Calculated properties

fluorinated wurtzite ZnO(10-10) with 11.9 F per nm², surface Zn atom (bonded to O and 2 F, and to Cl of the adsorbate; 0.2 Å below the adsorbate-free surface's top heavy atom) beside intact adsorbed SiMe3Cl, at a coverage of 0.75/nm²; PBEsol ΔSCF on r2SCAN+rVV10 geometries (remark: its lab check passed, but had no case like this; the surface is metastable, as it has a lower form; at best metastable, as a reacted form is lower; a bond of the surface opens); Zn 2p3/2 BE shift from the substrate signal: 0.76 eV